First-principles data

Within RPBE//r2SCAN+rVV10, the reaction O-Hf(NMe2)3* + H2O → O-Hf(NMe2)2(OH)* + HNMe2 (co-reactant's ligand exchange; following O-H* + Hf(NMe2)4 → O-Hf(NMe2)3* + HNMe2; the grafted Hf is bonded to two O of the surface) on hydroxylated monoclinic-phase HfO2 (-111), OH site density 2.3 per nm² terminal plus 2.3 per nm² bridging (1.31 nm² cell) (remark: r2SCAN+rVV10 missed its lab check on barriers; the barrier may be largely the molecule's release from another site) is found to have an activation barrier (from the adsorbed state) of 1.24 eV, a transition-state energy (relative to the separated reactants) of 0.63 eV and a reverse barrier (from the adsorbed products) of 1.47 eV.
Within r2SCAN with HSE06 band edges + a polaron self-interaction correction, oxygen-site fluorine in monoclinic zirconium oxide (on the 4e site with 3 Zr + 1 O neighbours at a mean 2.21 Å, in the growth that favours it most, with chemical potentials relative to the elements of -4.97 eV for F and -5.42 eV for O) (remark: not checked against measurements) is found to have a formation energy with Fermi level at valence band top (charge 0) of 0.54 eV.
Within r2SCAN + Landauer transport, an hcp Ru bicrystal boundary of symmetric tilt type, GB plane (11-24), tilt axis [1-100] (remark: this method missed its lab check; may not be converged) is found to have a specific resistance of 0.741 fΩ m², a mean electron reflection probability of 56.6 % and a Landauer conductance per area of 0.7645 ×10¹⁵ S/m².
1,3-cyclohexadiene adsorbed on α-cristobalite SiO2(101) with 4.9 single silanols per nm² (coverage 0.61 per nm², intact) was studied in r2SCAN+rVV10 (remark: this method missed its lab check), where its adsorption energy (negative if bound) equals -0.59 eV.
Within DFT (r2SCAN), an O atom (bonded to 3 In and 1 Zn; 2.84 Å from the defect) at an O vacancy holding two H (charge 0; as two H on metals; the missing O was bonded to 2 In and 1 Zn; nearest metals In at 2.1 Å, In at 2.1 Å, Zn at 2.2 Å, In at 3.2 Å and Zn at 3.2 Å) in a-In–Ga–Zn–O with cation ratio In:Ga:Zn = 5:1:3 (remark: such values missed their lab check; a learned potential made the glass) is found to have a quadrupole coupling C_Q of ¹⁷O of -2.22 MHz and a field-gradient asymmetry η of 0.41.
The nitrogen-vacancy pair (N_{O}–Va_{O}) in HfZrO4 (hafnium zirconate) (No. 7) (polar orthorhombic phase, Hf and Zr in alternate (001) planes, charge 0, spin 1/2, on the O site with 1 Hf and 2 Zr at a mean 2.11 Å and the O site with 2 Hf and 2 Zr at a mean 2.19 Å, about C1 symmetry, nucleus: Hf with 5 O at 2.08 to 2.19 Å and 1 N at 2.13 Å, 3.93 Å from the atom with the most spin) was studied in PBEsol on HSE06 geometries, where its net spin on the atom (in its Voronoi cell) equals 0.155 electrons.
Within hybrid DFT (HSE06), tetragonal (P42/nmc) Hf0.5Zr0.5O2:Sb with Sb at a cation-site fraction of 12.5% and compensating V_O at an O-site fraction of 3.12% (stress-free, one quasi-random Hf14Zr14Sb4O62 cell) (remark: the same calculation in r2SCAN+rVV10 missed its lab check; the tetragonal cell is distorted, and is tetragonal only on average) is found to have a mean static permittivity (at fixed strain) of 32.2, a lowest principal static permittivity (at fixed strain) of 23.6, a middle principal static permittivity (at fixed strain) of 33.9 and a highest principal static permittivity (at fixed strain) of 39.2.
A Ga atom (bonded to 4 O at 1.82 to 1.92 Å) in a-InGaZnO4 (defect-free, quenched sample 3) was studied in DFT (r2SCAN) (remark: such values missed their lab check; a learned potential made the glass), where its quadrupole coupling C_Q of ⁷¹Ga equals 24.6 MHz and its field-gradient asymmetry η equals 0.39.
the gas-phase reaction CH3C(O)OH + SiH(NH2)3 → H2 + Si(NH2)3(OC(O)(CH3)) (second reactant: a molecular model of a hydride on nitride; surface modeled: silicon nitride) was studied in ωB97X-D3(BJ), where its activation entropy at 298 K and 1 bar (from separated reactants, singlet path) equals -186.1 J/(mol K) and its zero-point contribution to the activation enthalpy (from separated reactants, singlet path) equals 2.6 kJ/mol.
Within rev-vdW-DF2//r2SCAN+rVV10, the etch step (*Ge)(*GeH)(*Si)Si(OH) + HF(g) + H2O(g) → (*Ge)(*GeH)(*Si)SiF + H2O(g) + H2O(g) (HF replacing OH, with H2O as the proton's relay) on Si0.5Ge0.5(100) with Si–OH and Ge–H on every dimer, alternating between the two sides of the row (at the Si that starts bonded to O at 1.66, Si at 2.36, Ge at 2.40 and Ge at 2.47 Å, whose 1.66 Å bond breaks, 1.22 nm² cell) (remark: r2SCAN+rVV10 missed its lab check on barriers; one random arrangement of the alloy; the saddle covers only part of the step) is found to have an activation barrier (from the adsorbed state) of 0.42 eV, a transition-state energy (relative to the separated reactants) of -0.83 eV, a reverse barrier (from the adsorbed products) of 0.29 eV and an overall barrier (largest rise from any state to a later one, desorption included) of 0.87 eV.
The zirconium-oxygen pair (Zr_{La}–O_{i}) in hexagonal lanthanum(III) oxide (charge -1, C3 but nearly C3v symmetry, atom: the defect's O, with 1 Zr, 6 O and 3 La as neighbours) was studied in DFT (r2SCAN), where its single-atom (Einstein) wavenumber (stiffest axis, with all other atoms held) equals 653 cm-1, its single-atom (Einstein) wavenumber (middle axis, with all other atoms held) equals 287 cm-1 and its single-atom (Einstein) wavenumber (softest axis, with all other atoms held) equals 285 cm-1.
Within DFT (r2SCAN), a Zn atom (with a share of the trapped electrons; neighbours O at 1.95, 2.00 and 2.09 Å; nearest metal Zn at 2.50 Å; 1.59 Å from the defect) at an O vacancy (charge 0; the missing O was bonded to 1 In, 1 Ga and 2 Zn; nearest metals Zn at 1.6 Å, Ga at 1.8 Å, Zn at 1.8 Å, In at 2.9 Å and Zn at 3.4 Å) in a-In–Ga–Zn–O with cation ratio In:Ga:Zn = 2:1:2 (remark: a learned potential made the glass) is found to have a gain of s electrons in the atom's sphere (relative to the same atom without the defect) of 0.06.
Within DFT (r2SCAN), an O atom (bonded to 3 Ga at 1.84 to 1.93 Å) (the higher in coupling of 2 such) in amorphous Ga-Zn-O with Ga:Zn = 5:1 (defect-free, quenched sample 2) (remark: such values missed their lab check; a learned potential made the glass) is found to have a quadrupole coupling C_Q of ¹⁷O of 5.62 MHz and a field-gradient asymmetry η of 0.31.
the gas-phase reaction Zr(MeCp)(OiPr)3 → Zr(MeCp)(OH)(OiPr)2 + propene was studied in transition-state theory on PBE0-D3(BJ) (remark: not checked against measurements), where its log10 of the high-pressure rate constant in s⁻¹ (200 °C) equals -15.2, its log10 of the high-pressure rate constant in s⁻¹ (300 °C) equals -10.1 and its log10 of the high-pressure rate constant in s⁻¹ (400 °C) equals -6.6.
An O atom (bonded to 1 In, 1 Ga and 2 Zn at 1.89 to 2.15 Å) in a-In–Ga–Zn–O with cation ratio In:Ga:Zn = 1:1:2 (defect-free, quenched sample 5) was studied in DFT (r2SCAN) (remark: such values missed their lab check; a learned potential made the glass), where its quadrupole coupling C_Q of ¹⁷O equals -3.03 MHz and its field-gradient asymmetry η equals 0.46.
Within TASK on r2SCAN geometries, Ga-site-doped GaAs (F-43m) with 8.1×10²⁰ Si atoms per cm³ (3.7% of that sublattice) (periodic array of neutral dopants, at the undoped r2SCAN lattice, no spin-orbit coupling) (remark: not checked against measurements) is found to have an energy of the conduction valley at L relative to the band edge (undoped host) of 0.337 eV and a change on doping in the energy of the conduction valley at L relative to the band edge of 0.002 eV.
Within DFT (r2SCAN), interstitial H in amorphous Ga2O3 (charge -1, with H bonded to Ga at 1.52 Å, and 2.39 Å from the nearest O) (remark: a learned potential made the glass; this method's wavenumbers just missed their lab check) is found to have a highest harmonic wavenumber of H of 2089 cm-1 and a Bader charge of H of -0.34 e.
gaseous SiHBr2I⁻ (doublet, anion of: dibromoiodosilane) was studied in ωB97X-D3(BJ), where its Hirshfeld charge on the Si atom equals 0.07 e, its Hirshfeld charge on the H atom equals -0.10 e, its least positive Hirshfeld charge on one Br atom equals -0.34 e, its most positive Hirshfeld charge on one Br atom equals -0.24 e, its Hirshfeld charge on the I atom equals -0.39 e and its Hirshfeld spin population on the Si atom equals 0.46.
A Ga atom (bonded to 6 O; 3.88 Å from the defect) at interstitial H (charge -1; as H on metal; nearest metals Zn at 1.7 Å, Zn at 1.8 Å, Zn at 1.9 Å, Ga at 3.1 Å and Ga at 3.5 Å) in amorphous Ga-Zn-O with Ga:Zn = 2:1 was studied in DFT (r2SCAN) (remark: not checked against measurements; a learned potential made the glass; usually not the lowest form at this charge; includes a lasting rearrangement of the glass; without the cell's charged background, about 0.2 eV higher per unit of positive charge; with the core hole its sign may differ), where its initial-state Ga 1s binding-energy shift (relative to its element's mean in the defect-free film) equals -0.09 eV and its initial-state Ga 1s binding-energy shift (relative to the same atom without the defect) equals 0.22 eV.
ScPtIn (No. 189) (r2SCAN structure) was studied in r2SCAN + Boltzmann transport with a constant mean free path (remark: this method missed its lab check; so anisotropic that a polycrystal's value can lie far from the mean), where its apparent carrier density from the size of the mean Hall coefficient at 295 K equals 1.40 ×10²² cm⁻³ and its Hall mobility at 295 K per nm of mean free path equals 2.96 cm²/(V s).
The reaction N-H* + TaCl5 → N-TaCl4* + HCl on amorphous Si3N4, surface groups: 4.3 NH2/nm² + 4.3 NH/nm² (1.16 nm² cell, gas at 10 Pa) was studied in transition-state theory on r2SCAN+rVV10 (remark: this method missed its lab check on sticking probabilities; includes a surface proton's move; its edge-sharing tetrahedra may be unusually reactive; one patch of a glass that a learned potential made; the adsorbed by-product has given its proton to another atom; the slab has a lower form), where its log10 of the net rate per site in s⁻¹, ignoring competing reactions (150 °C) equals 2.1, its log10 of the net rate per site in s⁻¹, ignoring competing reactions (250 °C) equals 3.9, its log10 of the net rate per site in s⁻¹, ignoring competing reactions (350 °C) equals 4.0 and its log10 of the net rate per site in s⁻¹, ignoring competing reactions (450 °C) equals 4.0.
The arsenic-vacancy pair (As_{Si}–Va_{Si}) in Si (elemental silicon) (charge 0, spin 1/2, about Cs symmetry, nucleus: Si with 4 Si at 2.36 Å, 5.92 Å from the atom with the most spin, mean of 2 alike) was studied in hybrid DFT (HSE06) (remark: the isotropic part lacks core polarization), where its isotropic ²⁹Si hyperfine coupling a equals -11.4 MHz and its axial ²⁹Si hyperfine coupling b (A∥ = a + 2b) equals -1.92 MHz.
gaseous SnH3 (name: tin trihydride) was studied in CCSD(T)//ωB97X-D3(BJ) (remark: not checked against measurements), where its vertical ionization energy equals 8.36 eV, its adiabatic ionization energy equals 7.62 eV, its vertical electron affinity equals 1.32 eV, its adiabatic electron affinity equals 1.89 eV and its anion vertical detachment energy equals 2.32 eV.
the formation of RhH(NH2)Cl(CO) from RhCl(CO) and NH3 by gas-phase oxidative addition was studied in ωB97M-V//ωB97X-D3(BJ) (remark: this method missed its lab check on transition metals' reaction enthalpies), where its reaction enthalpy at 298 K equals -7.6 kJ/mol, its Gibbs energy of reaction at 100 °C and 1 bar equals 44.8 kJ/mol, its Gibbs energy of reaction at 200 °C and 1 bar equals 58.4 kJ/mol, its Gibbs energy of reaction at 300 °C and 1 bar equals 71.9 kJ/mol and its Gibbs energy of reaction at 400 °C and 1 bar equals 85.1 kJ/mol.
Within LAK on r2SCAN geometries, a Ga atom (bonded to 5 O; 3.94 Å from the defect) at interstitial H (charge -1; as H on metal; nearest metals In at 1.9 Å, In at 2.0 Å, Zn at 2.8 Å, In at 2.9 Å and Ga at 3.2 Å) in a-In–Ga–Zn–O with cation ratio In:Ga:Zn = 1:4:1 (remark: such values missed their lab check; a learned potential made the glass; usually not the lowest form at this charge) is found to have a quadrupole coupling C_Q of ⁷¹Ga of 15.4 MHz.
Within scalar-relativistic ωB97M-V, an isolated system of one neutral titanium atom and one neutral manganese atom (lowest electronic state found, relative to the separate atoms) (remark: not checked against measurements) is found to have an interaction energy (0.2 Å apart) of 10295.3 eV, an interaction energy (0.25 Å apart) of 6358.3 eV, an interaction energy (0.3 Å apart) of 4075.4 eV, an interaction energy (0.35 Å apart) of 2727.1 eV, an interaction energy (0.4 Å apart) of 1907.0 eV and an interaction energy (0.45 Å apart) of 1387.3 eV.
the gas-phase reaction AlCl2(NHMe) → AlCl2 + NHMe was studied in a collision-limit estimate on ωB97M-V//PBE0-D3(BJ) (remark: not checked against measurements), where its log10 of an upper bound on the high-pressure rate constant in s⁻¹ (200 °C) equals -27.4, its log10 of an upper bound on the high-pressure rate constant in s⁻¹ (300 °C) equals -19.3 and its log10 of an upper bound on the high-pressure rate constant in s⁻¹ (400 °C) equals -13.7.
The reaction Hf(MeCp)2Me(OMe) → Hf(MeCp)2Me* + OMe* (Hf(MeCp)2Me(OMe) = methoxo(methyl)bis(methylcyclopentadienyl)hafnium) on pristine (100) surface of TiN (1.16 nm² cell) was studied in r2SCAN+rVV10, where its Hf-O distance at the transition state (a bond that the reaction breaks) equals 3.51 Å and its lower bound on the transition state's imaginary frequency equals 128 cm-1.
A surface Al atom (bonded to 3 O, and to N of the adsorbate; 0.4 Å above the adsorbate-free surface's top heavy atom) beside intact adsorbed SiMe3(NHSiMe3) on clean α-Al2O3(0001) surface (coverage 0.73 per nm²) was studied in HSE06 ΔSCF on r2SCAN+rVV10 geometries (remark: its lab check passed, but had no case like this; its calibration, in a metal, may not carry over), where its core-level Al 2p3/2 binding energy (from the vacuum level of the adsorbate-free surface, calibrated to one measured line) equals 78.32 eV.
Within LC-ωPBE-D3(BJ)/SMD//B3LYP-D4, the aqueous cleavage of the Si-N bond of Si(NH2)2(OH)-NHSiH3 (a cluster model of silicon nitride) by water (helped by acetic acid) (3 further explicit waters, etchant at 1 mol/L, an alternative to the lowest path found, associative path) (remark: this method missed its lab check; ωB97M-V's Si-N barriers are far below those from measured etch rates) is found to have a Gibbs energy barrier at 25 °C (largest rise from the reactants or any minimum reached first) of 59.8 kJ/mol.
Within ωB97M(2) with measured sublimation enthalpies and rev-vdW-DF2's formation energy of the solid, the reaction 2 NiCp2(g) + 1/2 Si2Cl6(g) + 7/2 H2(g) → Ni2Si(s) + 4 CpH(g) + 3 HCl(g) (remark: the same calculation in ωB97M-V missed its lab check) is found to have a reaction enthalpy at 298 K of 0.82 eV.
Within DD-PBE0 on HSE06 geometries, O on C's site in 4H-SiC (P63mc) (4H polytype, charge +1, spin 1/2, on the hexagonal site of C, about Cs symmetry, nucleus: Si with 4 C at 1.87 to 1.89 Å, 2.89 Å from the atom with the most spin, mean of 2 alike) is found to have a net spin on the atom (in its Voronoi cell) of 0.028 electrons.